First-principles data

compound & symmetry & case & method & remark & γ$_{surf}$ [J/m²] \\
\hline
CdSnGe2O6 & C2/c & (010) surface, 10.0 Å film & HSE12s & doubtful: it includes the strain energy of another functional's geometry & 0.43 \\
Mg$_{2}$ZnSi & Amm2 & (010) face, 9.7 Å film & hybrid DFT (HSE06) & doubtful: it includes the strain energy of another functional's geometry & 0.92 \\
Ta$_{7}$Mo & I4/mmm & (100) face, 11.5 Å film & DFT (LDA) & doubtful: it includes the strain energy of another functional's geometry & 2.92 \\
WCoPt$_{2}$ & I4/mmm & (100) face, 7.5 Å film & DFT (PBEsol) & - & 2.83 \\
CoNiCu$_{4}$ & P3m1 & (11$\bar{2}$0) face, 3.7 Å film & AM05 & doubtful: it includes the strain energy of another functional's geometry & 2.59 \\
MgLaSn & P4/nmm & (100) face, 4.6 Å film & optB88-vdW & - & 1.04 \\
MgZr$_{2}$Ti & P4/mmm & (110) face, 6.4 Å film & SOGGA & doubtful: it includes the strain energy of another functional's geometry & 1.71 \\
Sc$_{2}$Pt$_{4}$AlGe & Amm2 & (010) face, 8.8 Å film & hybrid DFT (HSE06) & doubtful: it includes the strain energy of another functional's geometry & 1.80 \\